Computed values

[AM05] orthorhombic TiNb2Mo3 (Cmmm), ε_biax = +1.5% in the (010) plane: mean density of states in a window of roughly ±0.2 eV centred on EF = 1.048 states/eV per atom
[PBEsol] tetragonal CoV2Si2 (P4/mbm): reflectance at 589 nm = 55.52 %, 589 nm refractive index = 3.861, 193 nm refractive index = 2.296, extinction coefficient k at 193 nm = 1.949
[WC] trigonal BaSrHg2Sb2 (P-3m1), under 6 GPa: mean density of states in a window of roughly ±0.2 eV centred on EF = 0.307 states/eV per atom
[LDA] orthorhombic ordered Cd0.75Hg0.25S (Amm2), ε_biax = +1.5% in the (010) plane: conduction-band effective mass = 0.09 m_0